gaseous S(OiPr)2, name: diisopropoxosulfur; binary-encounter-Bethe (BEB) theory on Hartree-Fock orbitals with an ωB97M-V threshold (remark: not checked against measurements); Maxwell-averaged electron ionisation rate coefficient ⟨σv⟩ at Te = 2 eV 4.9e-16 m³/s; Maxwell-averaged electron ionisation rate coefficient ⟨σv⟩ at Te = 3 eV 3.6e-15 m³/s; Maxwell-averaged electron ionisation rate coefficient ⟨σv⟩ at Te = 5 eV 2.4e-14 m³/s; Maxwell-averaged electron ionisation rate coefficient ⟨σv⟩ at Te = 10 eV 1.3e-13 m³/s
gaseous BMe2(NiPr2), name: (diisopropylamino)dimethylborane; binary-encounter-Bethe (BEB) theory on G0W0 levels//ωB97X-D3(BJ) (remark: not checked against measurements); Maxwell-averaged electron ionisation rate coefficient ⟨σv⟩ at Te = 2 eV 5.4e-16 m³/s; Maxwell-averaged electron ionisation rate coefficient ⟨σv⟩ at Te = 3 eV 4.9e-15 m³/s; Maxwell-averaged electron ionisation rate coefficient ⟨σv⟩ at Te = 5 eV 3.5e-14 m³/s; Maxwell-averaged electron ionisation rate coefficient ⟨σv⟩ at Te = 10 eV 1.9e-13 m³/s
gaseous Si(OH)(OMe)3, name: hydroxytrimethoxysilane; binary-encounter-Bethe (BEB) theory on G0W0 levels//ωB97X-D3(BJ) (remark: not checked against measurements); Maxwell-averaged electron ionisation rate coefficient ⟨σv⟩ at Te = 2 eV 2.3e-16 m³/s; Maxwell-averaged electron ionisation rate coefficient ⟨σv⟩ at Te = 3 eV 2.4e-15 m³/s; Maxwell-averaged electron ionisation rate coefficient ⟨σv⟩ at Te = 5 eV 1.8e-14 m³/s; Maxwell-averaged electron ionisation rate coefficient ⟨σv⟩ at Te = 10 eV 1.1e-13 m³/s
gaseous HfCl(NH3), name: amminechlorohafnium; binary-encounter-Bethe (BEB) theory on Hartree-Fock orbitals with an ωB97M-V threshold (remark: not checked against measurements; its ionization threshold is unsure); Maxwell-averaged electron ionisation rate coefficient ⟨σv⟩ at Te = 2 eV 3.6e-15 m³/s; Maxwell-averaged electron ionisation rate coefficient ⟨σv⟩ at Te = 3 eV 1.4e-14 m³/s; Maxwell-averaged electron ionisation rate coefficient ⟨σv⟩ at Te = 5 eV 4.7e-14 m³/s